Simulation summary

- CuAu-type NiPt, substitutional Na impurity at the Ni site, 1/16 substitution: HISS (remark: doubtful: the run may have ended in a false, metastable or unconverged electronic or spin state) density of states within about 0.4 eV of the Fermi level 0.258 states/eV per atom, spin polarisation near the Fermi level -23.21 %, net spin moment of the cell 23.25 μB, largest spin moment on one atom 1.460 μB